r²SCAN+rVV10 gives perovskite BaTiO3 with 2 K on the Ba site and 2 Nb on the Ti site in 8 formula units (one quasi-random cell, stress-free, space group Cm) (remark: not checked against measurements) a mean bond length of K of 2.847 Å, a shortest bond of K of 2.802 Å, an effective coordination number of K of 11.9, a largest displacement of K from its ideal site of 0.08 Å, a mean bond length of Ba of 2.825 Å and a shortest bond of Ba of 2.722 Å.